Computed values

At the r²SCAN level, TiFe4CoAl2 (space group R3m) shows an average volume per atom of 12.4 Å³/atom.
At the r²SCAN+rVV10 level, CsCuHfTe3 (space group P21/m) shows an average volume per atom of 32.8 Å³/atom.